Simulation summary

PET-OMAD-S (machine-learned potential) gives Ti4CSb2N in P-3m1 (remark: without LO-TO splitting) an ω_max(Γ) of 598 cm⁻¹.
EAM (force field) predicts that Ag3PdNi in P2/m (at 16 GPa) (remark: without LO-TO splitting) has an ω_max(Γ) of 265 cm⁻¹.
SevenNet-l3i5 (machine-learned potential) gives LaGaOS2 in Pca21 (remark: without LO-TO splitting) an ω_max(Γ) of 508 cm⁻¹.
MACE-MPA-0 (machine-learned potential) gives RuZrK2O6 in Fm-3m (remark: without LO-TO splitting) an ω_max(Γ) of 775 cm⁻¹.